monoclinic Cs2Pm2PuS6 in C2/m, No. 12 / r2SCAN+rVV10 shifted to the HSE06 gap / refractive index at 589 nm (nearly perpendicular to the ab plane): 2.10 / refractive index at 589 nm (at 30° from a): 2.32 / refractive index at 589 nm (at 30° from b): 2.37
orthorhombic Sr2SnS3 in Immm, No. 71 / r2SCAN+rVV10 shifted to the HSE06 gap / refractive index at 589 nm (along a): 2.73 / refractive index at 589 nm (along b): 5.02 / refractive index at 589 nm (along c): 2.72
triclinic C22H18F4I2N2S2 in P-1, No. 2 / r2SCAN+rVV10 shifted to the HSE06 gap / refractive index at 589 nm (at 35° from c): 1.69 / refractive index at 589 nm (at 14° from b): 1.98 / refractive index at 589 nm (at 23° from a): 2.05
monoclinic MoO3 in Pc, No. 7 / r2SCAN+rVV10 shifted to the HSE06 gap / refractive index at 589 nm (at 36° from c): 2.29 / refractive index at 589 nm (along b): 2.61 / refractive index at 589 nm (at 36° from a): 2.63; vs measured: MoO3 (Pnma): refractive index 2.3
tetragonal BaTe3 in P-421m, No. 113 / r2SCAN+rVV10 shifted to the HSE06 gap / refractive index at 589 nm (across c): 4.31 / refractive index at 589 nm (along c): 5.00
tetragonal Ba2Cu3O4F2 in I4/mmm, No. 139 / r2SCAN shifted to the HSE06 gap / refractive index at 589 nm (across c): 2.27 / refractive index at 589 nm (along c): 1.76
monoclinic GdI2Cl in C2/m, No. 12 / r2SCAN+rVV10 shifted to the HSE06 gap / refractive index at 589 nm (at 46° from c): 1.91 / refractive index at 589 nm (along b): 1.93 / refractive index at 589 nm (at 27° from a): 2.02
monoclinic C6H6ClN in P21/c, No. 14 / r2SCAN+rVV10 shifted to the HSE06 gap / refractive index at 589 nm (along b): 1.72 / refractive index at 589 nm (at 22° from c): 1.73 / refractive index at 589 nm (at 26° from a): 1.87
monoclinic SrTeSe2 in Pm, No. 6 / r2SCAN+rVV10 shifted to the HSE06 gap / refractive index at 589 nm (at 31° from c): 2.89 / refractive index at 589 nm (at 37° from a): 3.59 / refractive index at 589 nm (along b): 4.27
trigonal PbNiTeO6 in P-31c, No. 163 / r2SCAN+U shifted to the HSE06 gap / refractive index at 589 nm (across c): 2.21 / refractive index at 589 nm (along c): 2.12
triclinic Bi9Si6O26 in P1, No. 1 / r2SCAN shifted to the HSE06 gap / refractive index at 589 nm (nearly perpendicular to the bc plane): 2.08 / refractive index at 589 nm (at 44° from b): 2.22 / refractive index at 589 nm (at 15° from c): 2.44
monoclinic C8H10BaN2O7 in C2/c, No. 15 / r2SCAN+rVV10 shifted to the HSE06 gap / refractive index at 589 nm (at 35° from c): 1.61 / refractive index at 589 nm (at 30° from a): 1.66 / refractive index at 589 nm (along b): 1.77
monoclinic KLiSrCl4 in P21/m, No. 11 / r2SCAN+rVV10 shifted to the HSE06 gap / refractive index at 589 nm (along b): 1.65 / refractive index at 589 nm (nearly perpendicular to the bc plane): 1.66 / refractive index at 589 nm (at 9° from c): 1.67
monoclinic LaP7 in P21/c, No. 14 / r2SCAN shifted to the HSE06 gap / refractive index at 589 nm (at 21° from a): 3.86 / refractive index at 589 nm (at 19° from c): 4.22 / refractive index at 589 nm (along b): 4.25
rhombohedral CuAlP2S6 in R3, No. 146 / r2SCAN+rVV10 shifted to the HSE06 gap / refractive index at 589 nm (across c): 2.80 / refractive index at 589 nm (along c): 2.28
tetragonal SrCu2S2 in I41/amd, No. 141 / r2SCAN shifted to the HSE06 gap / refractive index at 589 nm (across c): 2.44 / refractive index at 589 nm (along c): 2.43